Calculated properties

Task: estimate the rSCAN result for ZrNiGe2 (Pmn21).
Answer: volume 16.2 Å³/atom